Relaxed structures from a DFT study of interstitial Cu at the Sb core of the 90° Shockley partial in GaSb (F-43m)

They can include metastable forms and reference structures, such as a clean host or a free molecule. Learned potentials proposed many of the starting structures, and made any amorphous part.

The defect in the dipole's cell (CuGa288Sb288, charge +1), relaxed in r2SCAN:
577
Lattice="21.2393 -21.3152 0.0118 23.7565 21.3152 -0.032 0 0 17.3492" pbc="T T T"
Sb 22.127 -18.208 0.017
Ga 24.603 -17.309 0.012
Sb 24.493 -14.653 0.009
Sb 16.979 -14.633 0.014
Ga 19.493 -13.745 0.014
Ga 26.959 -13.721 0.002
Sb 11.883 -11.084 0.021
Sb 19.448 -11.085 0.01
Sb 26.922 -11.08 0
Ga 21.959 -10.205 0.006
Sb 29.426 -7.569 -0.005
Sb 21.986 -7.546 0.008
Ga 24.494 -6.658 0.003
Ga 31.917 -6.711 0.017
Ga 9.302 -6.617 0.017
Ga 16.987 -6.642 0.001
Sb 31.964 -4.059 0.016
Sb 9.213 -3.954 0.018
Sb 17.105 -3.983 -0.005
Sb 24.609 -3.997 0.003
Ga 4.148 -3.102 0.018
Ga 19.656 -3.107 0.001
Ga 27.118 -3.101 -0.005
Sb 20.008 -0.46 0.002
Ga 1.231 0.448 0.037
Sb 38.355 3.045 0.011
Sb 22.848 3.103 -0.002
Sb 15.517 3.231 -0.001
Ga 25.369 4.013 -0.002
Ga 40.849 4.026 -0.009
Ga 17.994 4.053 0.001
Sb 33.094 6.641 0.019
Sb 18.065 6.685 0.005
Sb 25.494 6.669 -0.002
Ga 35.632 7.54 0.002
Ga 20.548 7.563 -0.003
Ga 28.013 7.554 0.003
Sb 13.125 10.177 -0.018
Sb 20.573 10.209 0.002
Sb 28.059 10.215 -0.002
Ga 15.608 11.039 0.025
Ga 23.058 11.107 -0.007
Ga 30.574 11.103 0.011
Sb 23.023 13.762 -0.009
Sb 30.554 13.771 -0.005
Ga 18.054 14.566 -0.014
Ga 25.513 14.657 -0.012
Sb 25.41 17.314 -0.018
Ga 20.406 18.176 -0.016
Sb 3.773 -0.447 0.099
Ga 8.6 0.429 0.078
Ga 33.025 3.967 0.111
Sb 15.584 13.675 0.068
Ga 34.464 -3.276 0.189
Ga 14.949 0.673 0.341
Sb 34.985 -0.696 0.702
Ga 12.659 0.66 1.339
Sb 37.623 -0.662 1.924
Sb 13.229 -3.857 2.003
Sb 11.878 3.151 2.022
Sb 30.627 -11.103 2.144
Ga 13.175 -6.543 2.095
Ga 15.859 -3.044 2.142
Sb 31.097 -0.503 2.122
Ga 26.274 0.459 2.095
Ga 42.514 0.472 2.143
Ga 7.033 4.052 2.121
Ga 14.288 4.144 2.132
Ga 9.419 7.585 2.096
Ga 24.121 18.193 2.148
Sb 18.387 -18.192 2.179
Ga 20.88 -17.291 2.182
Sb 20.756 -14.64 2.177
Sb 28.192 -14.625 2.153
Ga 15.662 -13.786 2.182
Ga 23.251 -13.755 2.173
Sb 15.654 -11.1 2.172
Sb 23.204 -11.101 2.171
Ga 33.127 -10.294 2.159
Ga 10.621 -10.154 2.194
Ga 18.181 -10.204 2.181
Ga 25.694 -10.205 2.171
Sb 33.113 -7.668 2.165
Sb 25.716 -7.554 2.17
Sb 10.635 -7.459 2.18
Sb 18.214 -7.532 2.187
Ga 20.743 -6.657 2.178
Ga 28.209 -6.678 2.161
Sb 5.456 -3.966 2.195
Sb 20.865 -3.995 2.184
Sb 28.3 -4.021 2.163
Ga 38.005 -3.278 2.169
Ga 30.794 -3.163 2.187
Ga 23.391 -3.095 2.168
Ga 7.963 -3.02 2.231
Sb 16.412 -0.43 2.244
Sb 23.725 -0.445 2.151
Ga 18.903 0.446 2.203
Sb 4.597 3.099 2.171
Sb 19.146 3.101 2.173
Sb 26.63 3.106 2.152
Ga 36.929 3.87 2.164
Ga 21.641 4.001 2.171
Ga 29.196 3.973 2.166
Sb 29.29 6.647 2.162
Sb 36.888 6.576 2.156
Sb 21.76 6.656 2.167
Sb 14.352 6.753 2.168
Ga 31.829 7.519 2.211
Ga 16.846 7.556 2.174
Ga 24.256 7.563 2.167
Sb 16.854 10.188 2.189
Sb 24.301 10.222 2.166
Sb 31.865 10.211 2.178
Ga 19.329 11.083 2.171
Ga 26.804 11.118 2.165
Sb 19.291 13.73 2.17
Sb 26.786 13.78 2.161
Ga 21.763 14.633 2.161
Ga 29.293 14.686 2.166
Sb 21.653 17.286 2.151
Sb 23.774 20.852 2.16
Ga 35.588 -6.825 2.276
Ga 5.084 0.457 2.251
Sb 34.286 3.007 2.282
Sb 35.562 -4.193 2.377
Sb 7.675 -0.358 2.415
Ga 33.54 0.44 2.607
Sb 12.669 -0.379 3.87
Ga 12.08 -2.972 4.226
Sb 41.227 -0.467 4.246
Ga 29.866 0.445 4.242
Ga 38.655 0.451 4.204
Ga 10.674 4.104 4.221
Sb 10.657 6.732 4.249
Sb 22.127 -18.203 4.35
Sb 24.484 -14.657 4.343
Sb 16.975 -14.648 4.342
Ga 19.488 -13.757 4.343
Ga 26.963 -13.769 4.336
Sb 19.451 -11.098 4.341
Sb 26.908 -11.124 4.335
Ga 29.39 -10.257 4.319
Ga 14.396 -10.152 4.329
Ga 21.96 -10.215 4.339
Sb 21.991 -7.557 4.339
Sb 29.381 -7.624 4.329
Sb 14.412 -7.46 4.302
Ga 31.881 -6.856 4.333
Ga 24.493 -6.659 4.336
Sb 31.881 -4.238 4.33
Sb 24.608 -4.003 4.332
Ga 19.622 -3.085 4.349
Ga 27.111 -3.11 4.328
Sb 27.38 -0.455 4.304
Ga 1.249 0.459 4.328
Sb 15.435 3.098 4.276
Sb 22.867 3.104 4.334
Sb 38.319 3.097 4.315
Sb 8.207 3.225 4.323
Ga 17.921 3.982 4.335
Ga 25.392 4.008 4.325
Ga 40.844 4.009 4.306
Sb 18.034 6.635 4.341
Sb 25.512 6.671 4.328
Ga 20.521 7.53 4.334
Ga 35.625 7.517 4.333
Ga 13.129 7.595 4.335
Ga 28.032 7.566 4.327
Sb 13.119 10.217 4.34
Sb 20.559 10.182 4.333
Sb 28.085 10.238 4.327
Ga 23.043 11.092 4.334
Ga 30.605 11.153 4.336
Sb 23.01 13.747 4.33
Sb 30.619 13.839 4.327
Ga 18.053 14.59 4.348
Ga 25.499 14.642 4.326
Sb 25.386 17.297 4.319
Ga 20.41 18.196 4.315
Ga 24.605 -17.305 4.351
Sb 11.883 -11.1 4.353
Ga 16.96 -6.605 4.353
Ga 9.387 -6.493 4.357
Sb 39.218 -4.076 4.363
Sb 17.048 -3.934 4.363
Sb 9.414 -3.785 4.359
Ga 4.114 -3.116 4.351
Sb 3.756 -0.458 4.352
Sb 19.99 -0.439 4.423
Ga 15.154 0.428 4.392
Ga 22.538 0.454 4.36
Sb 30.428 3.062 4.357
Sb 33.09 6.599 4.403
Ga 15.619 11.026 4.366
Sb 15.604 13.653 4.408
Ga 34.29 -3.295 4.54
Ga 33.042 3.903 4.454
Ga 8.79 0.659 4.689
Sb 33.8 -0.698 5.062
Ga 11.072 0.649 5.693
Sb 31.15 -0.675 6.259
Sb 37.66 -0.507 6.434
Ga 42.493 0.455 6.419
Sb 11.819 3.137 6.37
Ga 9.43 7.57 6.438
Sb 18.359 -18.205 6.512
Ga 20.86 -17.306 6.517
Sb 20.744 -14.651 6.515
Sb 28.19 -14.616 6.52
Ga 23.242 -13.768 6.514
Ga 15.71 -13.733 6.506
Sb 15.678 -11.065 6.492
Sb 23.193 -11.112 6.512
Sb 30.632 -11.109 6.485
Ga 33.118 -10.258 6.52
Ga 10.622 -10.158 6.519
Ga 18.202 -10.192 6.507
Ga 25.683 -10.222 6.501
Sb 25.697 -7.573 6.506
Sb 33.108 -7.632 6.529
Sb 10.635 -7.465 6.522
Sb 18.233 -7.531 6.502
Ga 20.758 -6.656 6.506
Ga 28.19 -6.715 6.5
Ga 13.171 -6.547 6.492
Sb 28.252 -4.071 6.503
Sb 5.429 -4.001 6.509
Sb 20.879 -3.999 6.501
Sb 13.218 -3.858 6.482
Ga 30.741 -3.277 6.478
Ga 37.961 -3.175 6.51
Ga 23.405 -3.101 6.502
Ga 7.924 -3.048 6.506
Sb 23.751 -0.453 6.516
Ga 26.257 0.478 6.494
Sb 4.597 3.113 6.509
Sb 19.123 3.09 6.507
Sb 26.615 3.121 6.505
Ga 14.304 4 6.462
Ga 21.633 3.987 6.498
Ga 29.164 4.01 6.495
Ga 37.034 4 6.516
Ga 7.044 4.065 6.519
Sb 14.329 6.649 6.483
Sb 21.754 6.647 6.501
Sb 29.276 6.673 6.505
Sb 36.955 6.665 6.496
Ga 16.815 7.52 6.51
Ga 24.255 7.547 6.496
Ga 31.807 7.559 6.53
Sb 16.842 10.162 6.532
Sb 24.298 10.206 6.498
Sb 31.858 10.236 6.512
Ga 19.323 11.054 6.503
Ga 26.801 11.098 6.496
Sb 19.299 13.7 6.5
Sb 26.774 13.759 6.492
Ga 21.761 14.64 6.496
Ga 29.278 14.656 6.491
Sb 21.657 17.299 6.488
Ga 24.128 18.205 6.487
Sb 23.8 20.868 6.464
Ga 35.595 -6.81 6.579
Sb 35.566 -4.177 6.648
Ga 15.812 -3.004 6.555
Sb 7.336 -0.434 6.613
Ga 4.857 0.452 6.557
Ga 18.675 0.45 6.582
Sb 34.522 3.058 6.619
Sb 16.072 -0.346 6.739
Ga 35.231 0.482 6.948
Sb 11.071 -0.412 8.202
Ga 30.136 0.444 8.539
Sb 14.448 -7.507 8.638
Ga 11.712 -3.003 8.552
Sb 27.549 -0.457 8.595
Sb 41.39 -0.472 8.627
Ga 38.904 0.412 8.558
Sb 30.469 3.09 8.64
Ga 10.687 4.084 8.557
Sb 10.648 6.71 8.606
Ga 13.132 7.55 8.647
Sb 22.124 -18.208 8.684
Ga 24.601 -17.309 8.685
Sb 24.492 -14.654 8.681
Sb 16.98 -14.631 8.679
Ga 19.493 -13.745 8.685
Ga 26.959 -13.721 8.676
Sb 11.885 -11.081 8.693
Sb 19.449 -11.084 8.683
Sb 26.922 -11.08 8.673
Ga 14.41 -10.181 8.663
Ga 21.96 -10.205 8.68
Ga 29.413 -10.215 8.653
Sb 29.425 -7.57 8.669
Sb 21.986 -7.545 8.681
Ga 24.494 -6.657 8.677
Ga 31.917 -6.712 8.69
Ga 9.302 -6.617 8.691
Ga 16.988 -6.641 8.674
Sb 31.961 -4.061 8.689
Sb 39.209 -4.106 8.653
Sb 9.213 -3.954 8.693
Sb 17.106 -3.982 8.669
Sb 24.61 -3.996 8.677
Ga 4.149 -3.101 8.692
Ga 19.657 -3.106 8.675
Ga 27.12 -3.1 8.668
Sb 20.01 -0.46 8.676
Ga 1.232 0.448 8.708
Ga 22.521 0.457 8.658
Sb 38.356 3.047 8.661
Sb 8.269 3.106 8.657
Sb 22.851 3.104 8.672
Sb 15.516 3.231 8.673
Ga 25.373 4.012 8.67
Ga 33.052 3.966 8.677
Ga 40.85 4.027 8.663
Ga 17.994 4.053 8.675
Sb 33.097 6.642 8.696
Sb 18.065 6.685 8.679
Sb 25.495 6.668 8.673
Ga 35.633 7.544 8.654
Ga 20.547 7.563 8.671
Ga 28.014 7.553 8.675
Sb 13.125 10.177 8.656
Sb 20.573 10.208 8.676
Sb 28.059 10.215 8.673
Ga 15.608 11.04 8.699
Ga 23.058 11.107 8.666
Ga 30.575 11.103 8.685
Sb 15.583 13.677 8.74
Sb 23.023 13.762 8.664
Sb 30.554 13.771 8.67
Ga 18.053 14.568 8.659
Ga 25.513 14.657 8.662
Sb 25.41 17.314 8.655
Ga 20.405 18.176 8.659
Sb 3.773 -0.447 8.773
Ga 8.6 0.429 8.752
Ga 34.46 -3.274 8.862
Ga 14.948 0.673 9.015
Sb 34.971 -0.692 9.371
Ga 12.66 0.66 10.013
Sb 37.612 -0.668 10.591
Sb 13.229 -3.857 10.678
Sb 11.878 3.151 10.697
Sb 18.4 -18.195 10.842
Sb 20.759 -14.638 10.849
Sb 28.191 -14.625 10.827
Ga 15.675 -13.771 10.843
Ga 23.254 -13.755 10.847
Sb 15.657 -11.088 10.843
Sb 23.204 -11.101 10.845
Sb 30.627 -11.104 10.818
Ga 33.126 -10.295 10.833
Ga 25.694 -10.206 10.846
Sb 33.112 -7.669 10.839
Sb 25.714 -7.555 10.844
Ga 28.207 -6.681 10.836
Ga 13.175 -6.544 10.768
Sb 28.295 -4.025 10.838
Ga 38.003 -3.283 10.841
Ga 23.392 -3.094 10.842
Ga 15.859 -3.044 10.816
Sb 31.082 -0.516 10.796
Sb 23.726 -0.444 10.825
Ga 26.275 0.459 10.767
Ga 42.519 0.465 10.814
Sb 4.597 3.099 10.843
Sb 19.146 3.101 10.847
Sb 26.63 3.106 10.826
Ga 37.009 3.915 10.813
Ga 21.641 4.001 10.843
Ga 29.196 3.974 10.832
Ga 7.033 4.052 10.795
Ga 14.287 4.144 10.807
Sb 29.288 6.647 10.837
Sb 36.893 6.607 10.827
Sb 21.76 6.655 10.841
Sb 14.351 6.753 10.842
Ga 9.419 7.585 10.77
Ga 16.845 7.556 10.848
Ga 24.255 7.563 10.84
Sb 24.301 10.222 10.839
Ga 19.329 11.082 10.844
Ga 26.804 11.119 10.838
Sb 19.291 13.729 10.842
Sb 26.786 13.78 10.835
Ga 21.764 14.63 10.834
Ga 29.293 14.686 10.84
Sb 21.656 17.283 10.823
Ga 24.123 18.191 10.822
Sb 23.78 20.851 10.833
Ga 20.894 -17.289 10.855
Ga 10.62 -10.154 10.865
Ga 18.186 -10.199 10.854
Sb 10.635 -7.459 10.854
Sb 18.215 -7.528 10.861
Ga 35.587 -6.827 10.95
Ga 20.745 -6.655 10.852
Sb 5.456 -3.966 10.869
Sb 20.866 -3.993 10.858
Ga 30.788 -3.174 10.861
Ga 7.964 -3.02 10.905
Sb 16.413 -0.431 10.918
Ga 18.904 0.446 10.877
Ga 5.085 0.456 10.924
Sb 34.235 2.969 10.931
Ga 31.826 7.519 10.881
Sb 16.854 10.188 10.862
Sb 31.865 10.211 10.853
Sb 35.559 -4.195 11.048
Sb 7.676 -0.358 11.089
Ga 33.525 0.397 11.303
Sb 12.669 -0.38 12.545
Ga 12.08 -2.973 12.901
Sb 41.241 -0.474 12.919
Ga 29.858 0.425 12.921
Ga 38.664 0.409 12.867
Ga 10.674 4.103 12.895
Sb 10.656 6.731 12.924
Sb 22.135 -18.204 13.024
Ga 24.611 -17.304 13.025
Ga 17.196 -17.246 13.02
Sb 24.485 -14.657 13.017
Sb 16.98 -14.61 13.017
Ga 26.964 -13.77 13.01
Ga 19.505 -13.746 13.018
Sb 11.881 -11.095 13.029
Sb 19.455 -11.089 13.016
Sb 26.908 -11.125 13.01
Ga 29.39 -10.258 12.994
Ga 14.397 -10.151 13.004
Ga 21.965 -10.211 13.014
Sb 21.991 -7.554 13.014
Sb 29.379 -7.626 13.004
Sb 14.412 -7.459 12.977
Ga 31.879 -6.86 13.008
Ga 24.493 -6.659 13.011
Ga 16.961 -6.605 13.028
Ga 9.387 -6.494 13.032
Sb 31.877 -4.243 13.006
Sb 39.22 -4.08 13.034
Sb 24.605 -4.004 13.007
Sb 17.047 -3.934 13.037
Sb 9.414 -3.785 13.034
Ga 4.116 -3.117 13.026
Ga 19.622 -3.085 13.023
Ga 27.108 -3.115 13.004
Sb 3.76 -0.458 13.026
Sb 27.369 -0.46 12.98
Ga 1.253 0.458 13.003
Ga 22.537 0.454 13.034
Sb 30.396 3.047 13.037
Sb 15.435 3.098 12.951
Sb 22.864 3.104 13.007
Sb 38.412 3.071 12.996
Sb 8.206 3.225 12.998
Cu 35.779 3.415 13.021
Ga 17.92 3.982 13.009
Ga 25.387 4.009 12.997
Sb 18.034 6.635 13.015
Sb 25.509 6.672 13.002
Ga 20.521 7.53 13.008
Ga 35.625 7.522 13.011
Ga 13.128 7.594 13.01
Ga 28.028 7.568 13
Sb 13.118 10.217 13.015
Sb 20.559 10.181 13.007
Sb 28.084 10.24 13.001
Ga 15.619 11.024 13.04
Ga 23.043 11.091 13.008
Ga 30.604 11.154 13.01
Sb 23.011 13.746 13.004
Sb 30.619 13.84 13.002
Ga 18.054 14.587 13.021
Ga 25.5 14.641 13
Sb 25.387 17.296 12.993
Ga 20.415 18.187 12.988
Sb 19.989 -0.439 13.097
Ga 15.154 0.427 13.066
Ga 32.994 3.908 13.121
Sb 33.088 6.602 13.078
Sb 15.604 13.652 13.081
Ga 34.289 -3.31 13.216
Ga 8.79 0.659 13.364
Sb 33.794 -0.717 13.753
Ga 11.072 0.648 14.368
Sb 31.143 -0.679 14.942
Sb 11.819 3.137 15.044
Sb 37.673 -0.52 15.107
Ga 42.5 0.448 15.095
Ga 14.304 4 15.136
Ga 9.43 7.569 15.113
Sb 23.807 20.866 15.138
Sb 18.379 -18.209 15.203
Ga 20.878 -17.304 15.194
Sb 20.747 -14.649 15.193
Sb 28.19 -14.616 15.195
Ga 23.245 -13.767 15.19
Ga 15.714 -13.727 15.196
Sb 15.678 -11.06 15.171
Sb 23.194 -11.111 15.187
Sb 30.631 -11.109 15.16
Ga 33.117 -10.26 15.195
Ga 10.62 -10.159 15.198
Ga 18.203 -10.191 15.184
Ga 25.684 -10.222 15.177
Sb 25.697 -7.573 15.181
Sb 33.108 -7.633 15.205
Sb 10.634 -7.466 15.197
Sb 18.232 -7.531 15.178
Ga 20.757 -6.656 15.181
Ga 28.19 -6.717 15.176
Ga 13.17 -6.549 15.168
Sb 28.249 -4.073 15.179
Sb 5.429 -4.001 15.184
Sb 20.878 -4 15.177
Sb 13.217 -3.859 15.157
Ga 30.738 -3.282 15.156
Ga 37.965 -3.189 15.183
Ga 23.404 -3.101 15.178
Ga 7.924 -3.048 15.182
Ga 15.812 -3.005 15.23
Sb 23.747 -0.453 15.192
Ga 4.857 0.452 15.233
Ga 26.252 0.477 15.171
Sb 4.598 3.113 15.185
Sb 19.122 3.09 15.181
Sb 26.604 3.121 15.179
Ga 21.631 3.987 15.173
Ga 29.148 4.014 15.176
Ga 37.066 4.016 15.229
Ga 7.045 4.065 15.195
Sb 14.329 6.649 15.157
Sb 21.754 6.647 15.176
Sb 29.271 6.675 15.179
Sb 36.954 6.678 15.177
Ga 16.815 7.519 15.184
Ga 24.254 7.547 15.172
Ga 31.802 7.558 15.209
Sb 16.842 10.161 15.207
Sb 24.298 10.206 15.173
Sb 31.856 10.236 15.186
Ga 19.324 11.053 15.177
Ga 26.801 11.099 15.171
Sb 19.299 13.699 15.175
Sb 26.774 13.76 15.167
Ga 21.763 14.637 15.171
Ga 29.278 14.656 15.166
Sb 21.66 17.295 15.164
Ga 24.13 18.203 15.162
Ga 35.596 -6.816 15.255
Sb 35.567 -4.184 15.324
Sb 7.336 -0.434 15.288
Ga 18.674 0.45 15.257
Sb 34.5 3.026 15.333
Sb 16.072 -0.346 15.413
Ga 35.249 0.452 15.624
Sb 11.071 -0.412 16.877
Ga 11.712 -3.003 17.227
Ga 30.129 0.443 17.221
Ga 38.908 0.414 17.229
Ga 10.687 4.084 17.232
Ga 14.409 -10.183 17.345
Ga 29.414 -10.214 17.328
Sb 14.447 -7.509 17.315
Sb 39.21 -4.107 17.331
Sb 27.545 -0.459 17.271
Sb 41.393 -0.471 17.302
Ga 22.52 0.457 17.335
Sb 8.269 3.106 17.333
Sb 30.454 3.09 17.309
Sb 10.648 6.71 17.281
Ga 13.132 7.55 17.322
